{"compound": "POCl₃", "space_group": "Pnma", "method": "r2SCAN+rVV10", "conduction-band density-of-states effective mass [mₑ]": 2.0, "NC (300 K) [cm^-3]": 7.3e+19, "gap to the next-higher conduction band [eV]": 0.00, "effective mass (holes) [mₑ]": 4.1, "hole density-of-states effective mass [mₑ]": 5.1, "NV (300 K) [cm^-3]": 2.9e+20}
{"compound": "Y₂MnCrO₆", "space_group": "P2₁/c", "method": "r2SCAN+U", "conduction-band density-of-states effective mass [mₑ]": 13, "NC (300 K) [cm^-3]": 1.1e+21, "splitting between the lowest CB and the next like-spin CB [eV]": 0.07, "effective mass (holes) [mₑ]": 3.0, "hole density-of-states effective mass [mₑ]": 5.5, "NV (300 K) [cm^-3]": 3.2e+20}
{"compound": "Ag2SnSiS4", "space_group": "Pmn21", "method": "r2SCAN meta-GGA", "conduction-band density-of-states effective mass [mₑ]": 1.5, "NC (300 K) [cm^-3]": 4.8e+19, "gap to the next-higher conduction band [eV]": 0.11, "effective mass (holes) [mₑ]": 0.64, "hole density-of-states effective mass [mₑ]": 2.0, "NV (300 K) [cm^-3]": 7.1e+19}
{"compound": "LiAgHgBr4", "space_group": "Imma", "method": "r2SCAN+rVV10", "conduction-band density-of-states effective mass [mₑ]": 0.26, "NC (300 K) [cm^-3]": 3.4e+18, "gap to the next-higher conduction band [eV]": 0.20, "effective mass (holes) [mₑ]": 2.6, "hole density-of-states effective mass [mₑ]": 8.1, "NV (300 K) [cm^-3]": 5.8e+20}
{"compound": "Sr₃Cr(BO₃)₃", "space_group": "R-3", "method": "r2SCAN+U", "conduction-band density-of-states effective mass [mₑ]": 8.6, "NC (300 K) [cm^-3]": 6.4e+20, "splitting between the lowest CB and the next like-spin CB [eV]": 0.00, "energy offset to the CBM of the other spin channel [eV]": 0.90, "effective mass (holes) [mₑ]": 10, "hole density-of-states effective mass [mₑ]": 12}
{"compound": "C₁₅H₆BrNO₃", "space_group": "P-1", "method": "r2SCAN+rVV10", "conduction-band density-of-states effective mass [mₑ]": 3.8, "NC (300 K) [cm^-3]": 1.9e+20, "gap to the next-higher conduction band [eV]": 0.14, "effective mass (holes) [mₑ]": 2.7, "hole density-of-states effective mass [mₑ]": 3.4, "NV (300 K) [cm^-3]": 1.6e+20}
{"compound": "Na₂NiRh₂Se₆", "space_group": "C2/m", "method": "r2SCAN meta-GGA", "conduction-band density-of-states effective mass [mₑ]": 1.6, "NC (300 K) [cm^-3]": 4.9e+19, "gap to the next-higher conduction band [eV]": 0.30, "effective mass (holes) [mₑ]": 4.1, "hole density-of-states effective mass [mₑ]": 11, "NV (300 K) [cm^-3]": 8.8e+20}
{"compound": "Sn₅O(PO₄)₆", "space_group": "R-3", "method": "r2SCAN meta-GGA", "conduction-band density-of-states effective mass [mₑ]": 0.98, "NC (300 K) [cm^-3]": 2.4e+19, "gap to the next-higher conduction band [eV]": 1.25, "effective mass (holes) [mₑ]": 8.7, "hole density-of-states effective mass [mₑ]": 11, "NV (300 K) [cm^-3]": 9.3e+20}
{"compound": "RbAgRuBr₆", "space_group": "C2", "method": "r2SCAN+rVV10", "conduction-band density-of-states effective mass [mₑ]": 9.5, "NC (300 K) [cm^-3]": 7.3e+20, "splitting between the lowest CB and the next like-spin CB [eV]": 0.00, "effective mass (holes) [mₑ]": 4.7, "hole density-of-states effective mass [mₑ]": 6.2, "NV (300 K) [cm^-3]": 3.9e+20}
{"compound": "LaRhH₄", "space_group": "Immm", "method": "r2SCAN meta-GGA", "conduction-band density-of-states effective mass [mₑ]": 0.41, "NC (300 K) [cm^-3]": 6.6e+18, "gap to the next-higher conduction band [eV]": 2.20, "effective mass (holes) [mₑ]": 0.55, "hole density-of-states effective mass [mₑ]": 2.1, "NV (300 K) [cm^-3]": 7.9e+19}
{"compound": "C₅H₁₃ClN₂O₂", "space_group": "P2₁", "method": "r2SCAN+rVV10", "conduction-band density-of-states effective mass [mₑ]": 7.3, "NC (300 K) [cm^-3]": 5e+20, "gap to the next-higher conduction band [eV]": 0.07, "effective mass (holes) [mₑ]": 17, "hole density-of-states effective mass [mₑ]": 14, "NV (300 K) [cm^-3]": 1.4e+21}
{"compound": "fergusonite YNbO4", "space_group": "C2/c", "method": "r2SCAN meta-GGA", "conduction-band density-of-states effective mass [mₑ]": 3.6, "NC (300 K) [cm^-3]": 1.7e+20, "gap to the next-higher conduction band [eV]": 0.00, "effective mass (holes) [mₑ]": 2.3, "hole density-of-states effective mass [mₑ]": 2.7, "NV (300 K) [cm^-3]": 1.1e+20}
{"compound": "TlAlV₂O₈", "space_group": "C2/m", "method": "r2SCAN meta-GGA", "conduction-band density-of-states effective mass [mₑ]": 4.0, "NC (300 K) [cm^-3]": 2e+20, "gap to the next-higher conduction band [eV]": 1.05, "effective mass (holes) [mₑ]": 1.5, "hole density-of-states effective mass [mₑ]": 1.6, "NV (300 K) [cm^-3]": 4.9e+19}
{"compound": "Ta3NbS6", "space_group": "P6322", "method": "r2SCAN meta-GGA", "conduction-band density-of-states effective mass [mₑ]": 2.4, "NC (300 K) [cm^-3]": 9.4e+19, "splitting between the lowest CB and the next like-spin CB [eV]": 0.33, "effective mass (holes) [mₑ]": 0.20, "hole density-of-states effective mass [mₑ]": 0.20, "NV (300 K) [cm^-3]": 2.2e+18}
{"compound": "RbTl₂Al₃F₁₂", "space_group": "R-3m", "method": "r2SCAN meta-GGA", "conduction-band density-of-states effective mass [mₑ]": 5.9, "NC (300 K) [cm^-3]": 3.6e+20, "gap to the next-higher conduction band [eV]": 0.32, "effective mass (holes) [mₑ]": 17, "hole density-of-states effective mass [mₑ]": 27, "NV (300 K) [cm^-3]": 3.5e+21}
{"compound": "KNaPaCl6", "space_group": "P-31c", "method": "r2SCAN+rVV10", "conduction-band density-of-states effective mass [mₑ]": 31, "NC (300 K) [cm^-3]": 4.4e+21, "splitting between the lowest CB and the next like-spin CB [eV]": 0.00, "energy offset to the CBM of the other spin channel [eV]": 0.33, "hole density-of-states effective mass [mₑ]": 26, "NV (300 K) [cm^-3]": 3.2e+21}
{"compound": "TlFeO₃", "space_group": "Pnma", "method": "r2SCAN+U", "conduction-band density-of-states effective mass [mₑ]": 0.27, "NC (300 K) [cm^-3]": 3.5e+18, "splitting between the lowest CB and the next like-spin CB [eV]": 1.60, "effective mass (holes) [mₑ]": 1.2, "hole density-of-states effective mass [mₑ]": 1.9, "NV (300 K) [cm^-3]": 6.3e+19}
{"compound": "Ce₂Hf₂O₅Se₂", "space_group": "I4/mmm", "method": "r2SCAN meta-GGA", "conduction-band density-of-states effective mass [mₑ]": 1.1, "NC (300 K) [cm^-3]": 2.8e+19, "splitting between the lowest CB and the next like-spin CB [eV]": 0.05, "energy offset to the CBM of the other spin channel [eV]": 0.17, "effective mass (holes) [mₑ]": 4.1, "hole density-of-states effective mass [mₑ]": 2.9}
{"compound": "Na₃SmDy₂S₆", "space_group": "C2/m", "method": "r2SCAN meta-GGA", "conduction-band density-of-states effective mass [mₑ]": 1.4, "NC (300 K) [cm^-3]": 4e+19, "gap to the next-higher conduction band [eV]": 0.41, "effective mass (holes) [mₑ]": 1.1, "hole density-of-states effective mass [mₑ]": 2.3, "NV (300 K) [cm^-3]": 8.6e+19}
{"compound": "Rb₄OBrCl", "space_group": "Cmcm", "method": "r2SCAN+rVV10", "conduction-band density-of-states effective mass [mₑ]": 0.43, "NC (300 K) [cm^-3]": 7.2e+18, "gap to the next-higher conduction band [eV]": 1.61, "effective mass (holes) [mₑ]": 1.4, "hole density-of-states effective mass [mₑ]": 5.8, "NV (300 K) [cm^-3]": 3.5e+20}
{"compound": "CsHgBr2", "space_group": "I-42m", "method": "r2SCAN+rVV10", "conduction-band density-of-states effective mass [mₑ]": 0.36, "NC (300 K) [cm^-3]": 5.3e+18, "gap to the next-higher conduction band [eV]": 2.87, "effective mass (holes) [mₑ]": 0.37, "hole density-of-states effective mass [mₑ]": 0.40, "NV (300 K) [cm^-3]": 6.5e+18}
{"compound": "Tl₃ZnCl₅", "space_group": "I4/mcm", "method": "r2SCAN+rVV10", "conduction-band density-of-states effective mass [mₑ]": 0.81, "NC (300 K) [cm^-3]": 1.8e+19, "gap to the next-higher conduction band [eV]": 0.28, "effective mass (holes) [mₑ]": 1.5, "hole density-of-states effective mass [mₑ]": 3.9, "NV (300 K) [cm^-3]": 1.9e+20}
{"compound": "Ag3In(AsO4)2", "space_group": "C2/m", "method": "r2SCAN meta-GGA", "conduction-band density-of-states effective mass [mₑ]": 0.31, "NC (300 K) [cm^-3]": 4.3e+18, "gap to the next-higher conduction band [eV]": 3.44, "effective mass (holes) [mₑ]": 4.5, "hole density-of-states effective mass [mₑ]": 6.5, "NV (300 K) [cm^-3]": 4.1e+20}
{"compound": "BiScO₃ (bismuth scandium oxide)", "space_group": "R-3", "method": "r2SCAN meta-GGA", "conduction-band density-of-states effective mass [mₑ]": 1.3, "NC (300 K) [cm^-3]": 3.8e+19, "gap to the next-higher conduction band [eV]": 1.53, "effective mass (holes) [mₑ]": 1.7, "hole density-of-states effective mass [mₑ]": 1.6, "NV (300 K) [cm^-3]": 5.1e+19}